Calculated properties

1. defect complex of C_O and H near the interface of amorphous Al2O3 on amorphous InGa3Zn2O8, z = 1.0 Å into amorphous InGa3Zn2O8, with z = 0 at interface 1: DFT (r2SCAN) (remark: one site in one model; one charge is only metastable; the glass itself may hold the carrier; the passivant doesn't stay bonded at the defect; a nearby site is lower; a lower state of another sort isn't counted; includes a wider rearrangement of the stack; an unsure charge correction; the same calculation in HSE06 missed its lab check) Fermi level above the amorphous InGa3Zn2O8 VBM at which charge states +4 and +3 have equal formation energy 1.89 eV
2. Zn_Hf defect near the interface between amorphous HfO2 and the amorphous InGa3Zn2O8 beneath it, at a depth of 0.9 Å in amorphous HfO2 from interface 2, 6-fold coordinated by O: HISS (remark: one site in one model; a metastable level in HSE06; the same calculation in HSE06 missed its lab check) Fermi level above the amorphous InGa3Zn2O8 VBM at which charge states -1 and -2 have equal formation energy 1.80 eV